{"compound": "HF/H3O⁺ pathway for Si–O cleavage of the SiO_xN_y model cluster Si(NH2)2(OH)-OSiH3 in water", "system": "3 further explicit waters, etchant at 1 mol/L, its parts already together, associative path", "method": "LC-ωPBE-D3(BJ)/SMD//B3LYP-D4", "remark": "this method missed its lab check", "Gibbs energy of the reactant complex relative to the separated reactants (25 °C) [kJ/mol]": -22.4, "Gibbs energy of the first transition state relative to the separated reactants (Si-F forms and 2 H transfers, 25 °C) [kJ/mol]": -7.5, "Gibbs energy of the first intermediate relative to the separated reactants (adduct, 25 °C) [kJ/mol]": -63.1, "Gibbs energy of the second transition state relative to the separated reactants (2 H transfers, 25 °C) [kJ/mol]": -59.5, "Gibbs energy of the second intermediate relative to the separated reactants (adduct, 25 °C) [kJ/mol]": -106.8, "Gibbs energy of the third transition state relative to the separated reactants (Si-O forms, 25 °C) [kJ/mol]": -81.0}
{"compound": "Si–O bond-breaking reaction between H2O and the organosilicate low-k model compound Si(CH3)2(OH)-OSiH3 in the aqueous phase", "system": "3 further explicit waters, in pure water, associative path", "method": "PBE0-D3(BJ)/SMD//B3LYP-D4", "remark": "this method missed its lab check", "Gibbs energy of the reactant complex relative to the separated reactants (25 °C) [kJ/mol]": 13.4, "Gibbs energy of the intermediate relative to the separated reactants (adduct, 25 °C) [kJ/mol]": 124.5, "Gibbs energy of the product complex relative to the separated reactants (25 °C) [kJ/mol]": 23.7}
{"compound": "aqueous-phase peracetic acid oxidation of the Si-Ge bond in a SiHF2-GeH3 cluster representing SiGe", "system": "3 further explicit waters, etchant at 1 mol/L, multistep oxidation", "method": "PBE0-D3(BJ)/SMD//B3LYP-D4", "remark": "this method missed its lab check", "Gibbs energy of the reactant complex relative to the separated reactants (25 °C) [kJ/mol]": 27.9, "Gibbs energy of the first transition state relative to the separated reactants (Si-O forms and H transfer, 25 °C) [kJ/mol]": 29.9, "Gibbs energy of the intermediate relative to the separated reactants (adduct, 25 °C) [kJ/mol]": 26.7, "Gibbs energy of the second transition state relative to the separated reactants (Ge-O forms, Si-Ge breaks, O-O breaks and H transfer, 25 °C) [kJ/mol]": 40.3, "Gibbs energy of the product complex relative to the separated reactants (25 °C) [kJ/mol]": -439.4}
{"compound": "Y-O bond breaking by acid hydrolysis (H3O⁺, aqueous) in the Y(OH)2(H2O)-OY(OH)2(H2O) cluster model of Y2O3", "system": "3 further explicit waters, etchant at 1 mol/L, hydrolysis", "method": "r2SCAN-D4/SMD//B3LYP-D4", "remark": "this method missed its lab check; includes the metal's uptake of water; the metal may hold too few waters; forms with a further bridge, which can be much lower, were left out", "Gibbs energy of the reactant complex relative to the separated reactants (25 °C) [kJ/mol]": -120.0, "Gibbs energy of the transition state relative to the separated reactants (Y-O breaks, 25 °C) [kJ/mol]": -72.9, "Gibbs energy of the product complex relative to the separated reactants (25 °C) [kJ/mol]": -86.6}
{"compound": "the aqueous cleavage of the Si-N bond of SiH-NH at a corner of the cage Si4(NH)6, whose other corners bear H (a cluster model of silicon nitride) by HF with H3O⁺", "system": "3 further explicit waters, etchant at 1 mol/L, its parts already together, associative path", "method": "ωB97M-V/SMD//B3LYP-D4", "remark": "this method missed its lab check", "Gibbs energy of the reactant complex relative to the separated reactants (25 °C) [kJ/mol]": -20.0, "Gibbs energy of the intermediate relative to the separated reactants (adduct, 25 °C) [kJ/mol]": -91.0, "Gibbs energy of the product complex relative to the separated reactants (25 °C) [kJ/mol]": -159.1}
{"compound": "Ga-P bond breaking by acid hydrolysis (H3O⁺, aqueous) in the Ga(OH)2(H2O)-PH2 cluster model of GaP", "system": "no further explicit waters, etchant at 1 mol/L, hydrolysis", "method": "DLPNO-CCSD(T)/CBS//B3LYP-D4 plus ωB97M-V/SMD solvation", "remark": "this method missed its lab check; includes the metal's uptake of water; the metal may hold too few waters; with so few waters the separated reactants lie too high, so the etchant seems too reactive", "Gibbs energy of the reactant complex relative to the separated reactants (25 °C) [kJ/mol]": -60.4, "Gibbs energy of the first transition state relative to the separated reactants (2 H transfers, 25 °C) [kJ/mol]": 25.9, "Gibbs energy of the intermediate relative to the separated reactants (with the bond whole and no new group other than water on the metal, 25 °C) [kJ/mol]": -45.3, "Gibbs energy of the second transition state relative to the separated reactants (Ga-P breaks, 25 °C) [kJ/mol]": -38.7, "Gibbs energy of the product complex relative to the separated reactants (25 °C) [kJ/mol]": -44.5}
{"compound": "aqueous-phase silicon–nitrogen bond scission by OH⁻ in silicon oxynitride modeled as the Si(OSiH3)2(NH2)-NHSiH3 cluster", "system": "3 further explicit waters, etchant at 1 mol/L, associative path", "method": "r2SCAN-D4/SMD//B3LYP-D4", "remark": "this method missed its lab check", "Gibbs energy of the reactant complex relative to the separated reactants (25 °C) [kJ/mol]": 27.6, "Gibbs energy of the first transition state relative to the separated reactants (Si-O forms, 25 °C) [kJ/mol]": 44.2, "Gibbs energy of the first intermediate relative to the separated reactants (adduct, 25 °C) [kJ/mol]": 9.1, "Gibbs energy of the second transition state relative to the separated reactants (H transfer, 25 °C) [kJ/mol]": 32.5, "Gibbs energy of the second intermediate relative to the separated reactants (adduct, 25 °C) [kJ/mol]": 30.9, "Gibbs energy of the third transition state relative to the separated reactants (Si-N breaks, 25 °C) [kJ/mol]": 33.2}
{"compound": "acid hydrolysis of the Si–N bond in the silicon nitride cluster model Si(NH2)(OH)2-NHSiH3 by H3O⁺ in aqueous solution", "system": "3 further explicit waters, etchant at 1 mol/L, associative path", "method": "ωB97M-V/C-PCM//B3LYP-D4", "remark": "this method missed its lab check", "Gibbs energy of the reactant complex relative to the separated reactants (25 °C) [kJ/mol]": -20.2, "Gibbs energy of the first transition state relative to the separated reactants (Si-O forms, 25 °C) [kJ/mol]": -4.5, "Gibbs energy of the first intermediate relative to the separated reactants (adduct, 25 °C) [kJ/mol]": -11.0, "Gibbs energy of the second intermediate relative to the separated reactants (adduct, 25 °C) [kJ/mol]": 9.0, "Gibbs energy of the third transition state relative to the separated reactants (H transfer, 25 °C) [kJ/mol]": 4.6, "Gibbs energy of the third intermediate relative to the separated reactants (adduct, 25 °C) [kJ/mol]": -43.6}
{"compound": "reaction of HF with the titanium silicate model compound Ti(OH)3-OSi(OH)3 to break the Ti–O bond under aqueous conditions", "system": "3 further explicit waters, etchant at 1 mol/L, a path on which the metal first binds the new group", "method": "ωB97M-V/C-PCM//B3LYP-D4", "remark": "this method missed its lab check; includes the metal's uptake of water; the metal may hold too few waters; forms with a further bridge, which can be much lower, were left out", "Gibbs energy of the reactant complex relative to the separated reactants (25 °C) [kJ/mol]": 20.9, "Gibbs energy of the first transition state relative to the separated reactants (Ti-F forms and H transfer, 25 °C) [kJ/mol]": 14.0, "Gibbs energy of the first intermediate relative to the separated reactants (with the bond whole and a new group other than water on the metal, 25 °C) [kJ/mol]": -35.1, "Gibbs energy of the second transition state relative to the separated reactants (H transfer, 25 °C) [kJ/mol]": 6.5, "Gibbs energy of the second intermediate relative to the separated reactants (with the bond whole and a new group other than water on the metal, 25 °C) [kJ/mol]": 0.8, "Gibbs energy of the third transition state relative to the separated reactants (Ti-O breaks, 25 °C) [kJ/mol]": 2.4}
{"compound": "P–O bond cleavage in PH(O)(OCH2CH3)-OCH2CH3 via acid hydrolysis with H3O⁺ in water", "system": "3 further explicit waters, etchant at 1 mol/L, associative path", "method": "ωB97M-V/SMD//B3LYP-D4", "remark": "this method missed its lab check; probably too high, as the hydronium must stay beside the bond", "Gibbs energy of the reactant complex relative to the separated reactants (25 °C) [kJ/mol]": 21.2, "Gibbs energy of the first transition state relative to the separated reactants (P-O forms, 25 °C) [kJ/mol]": 116.8, "Gibbs energy of the first intermediate relative to the separated reactants (adduct, 25 °C) [kJ/mol]": 98.9, "Gibbs energy of the second transition state relative to the separated reactants (H transfer, 25 °C) [kJ/mol]": 103.1, "Gibbs energy of the second intermediate relative to the separated reactants (adduct, 25 °C) [kJ/mol]": 101.5}
{"compound": "Sc-O bond breaking by acid hydrolysis (H3O⁺, aqueous) in the Sc(OH)F(H2O)-OSc(OH)2(H2O) cluster model of Sc2O3", "system": "3 further explicit waters, etchant at 1 mol/L, hydrolysis", "method": "PBE0-D3(BJ)/SMD//B3LYP-D4", "remark": "this method missed its lab check; includes the metal's uptake of water; the metal may hold too few waters; forms with a further bridge, which can be much lower, were left out", "Gibbs energy of the reactant complex relative to the separated reactants (25 °C) [kJ/mol]": -95.4, "Gibbs energy of the transition state relative to the separated reactants (Sc-O breaks, 25 °C) [kJ/mol]": -45.3, "Gibbs energy of the product complex relative to the separated reactants (25 °C) [kJ/mol]": -59.2}
{"compound": "hydrolytic Si–O scission aided by H3PO4(aq) in the Si(CH3)2(OH)-OSiH3 cluster representing a low-k SiCOH dielectric", "system": "3 further explicit waters, etchant at 1 mol/L, associative path", "method": "ωB97M-V/SMD//B3LYP-D4", "remark": "this method missed its lab check", "Gibbs energy of the reactant complex relative to the separated reactants (25 °C) [kJ/mol]": 21.8, "Gibbs energy of the first transition state relative to the separated reactants (Si-O forms and 2 H transfers, 25 °C) [kJ/mol]": 99.7, "Gibbs energy of the intermediate relative to the separated reactants (adduct, 25 °C) [kJ/mol]": 92.4, "Gibbs energy of the second transition state relative to the separated reactants (Si-O breaks and H transfer, 25 °C) [kJ/mol]": 92.8, "Gibbs energy of the product complex relative to the separated reactants (25 °C) [kJ/mol]": 24.8}